Calculated properties

compound  space group  system  theory  remark  surface energy [J/m²]  measured
tetragonal TaMo4Si  P42/mmc, tetragonal  (116) slab  r²SCAN  -  2.64  -
Ta35WN18  Cm  (111) surface  GGA-PBEsol  -  2.89  -
cubic MgNbRhZn  F-43m, cubic  (221) slab  r²SCAN  may be polar  1.94  -
triclinic Mg2Hf5O12  P1, triclinic  (2-10) slab  r²SCAN  -  1.21  -
triclinic (NH4)3RbSn4Cl12  P1, triclinic  (010) slab  r²SCAN  perhaps lowered by a distortion  0.11  -
tetragonal MnFeCo2  P4/mmm, tetragonal  (101) slab  r²SCAN  -  2.61  -
orthorhombic Sc7HfV7O28(CO4)  Fmm2, orthorhombic  (110) slab  r²SCAN  -  0.91  -
rhombohedral CsTbS2  R-3m, rhombohedral  (0001) slab  r2SCAN+rVV10  -  0.55  -
KCN  Pmmn  (010) surface  r²SCAN  -  0.13  -
orthorhombic LaYO3  Ibca, orthorhombic  (111) slab  r²SCAN  -  0.84  -
tetragonal Si3P4  I-42m, tetragonal  (001) slab  r²SCAN  -  0.78  -
tetragonal TiVGa6  P4/mmm, tetragonal  (110) slab  r2SCAN+rVV10  -  1.58  -
hexagonal Cs3LaThSnS6  P6322, hexagonal  (0001) slab  r2SCAN+rVV10  -  0.48  -
SiHSeF  Pm  (001) surface  r2SCAN+rVV10  -  0.11  -
orthorhombic Pd6PtAu2Cd9  Cmmm, orthorhombic  (010) slab  r²SCAN  -  1.05  -
monoclinic Ba2PdSi  P21/m, monoclinic  (101) slab  r²SCAN  -  0.56  -
Rh2FeGa  Fm-3m  (110) surface  r²SCAN  -  1.86  -
monoclinic GdCd7Zn8AsTe7Se8  Cm, monoclinic  (010) slab  r2SCAN+rVV10  -  0.56  -
zinc-blende GaAs  F-43m, cubic  (110) slab  r2SCAN+rVV10  -  0.86  surface energy = 0.86 J/m² (zinc-blende, (110) face)
Zr2VAl3  P4/mmm  (110) surface  r²SCAN  -  1.65  -
monoclinic Ag2Ga2Te3S  C2, monoclinic  (101) slab  r2SCAN+rVV10  -  0.43  -
trigonal YAgScGaO5  P31m, trigonal  (10-10) slab  r²SCAN  -  1.11  -
Li3Ni2Zn8  I-43m  (100) surface, no spin  r²SCAN  -  1.04  -
Zr6Pd16Zn7  Fm-3m  (111) surface  r²SCAN  -  1.60  -